Computed values

PBEsol predicts that the band of the N-C stretch of CH3 bonded to N (mixed with the N-C stretch of CH2 bonded to C and N; one mode per cell) at the reacting site after the step O-H* + (O)2Hf(NEtMe)2* → (O)3Hf(NEtMe)* + HNEtMe (earlier: Hf(NEtMe)4 binds at O-H and loses NEtMe as HNEtMe, then the grafted group loses NEtMe as HNEtMe to another O-H) on amorphous SiO₂ with 4.1 OH/nm² (supercell cross-section 1.5 nm²) (remark: one small patch, and a learned potential made the glass; the product may have lower forms) has an average length of the bonds undergoing the stretching vibration of 1.449 Å.